Calculations on the reaction RhCl(CO)2* → RhCl(CO)* + CO* on Rh(211) precovered with 3.7 Si per nm² (1.07 nm² cell) with rev-vdW-DF2 yield a Rh-O bond length in the transition state (breaking bond) of 3.01 Å, an abs(ν_imag) at the TS, rigid slab of 33 cm-1, a Bader charge on the adsorbate in the transition state (net) of -1.16 e and a ΔZPE‡ (forward) of 0.00 eV.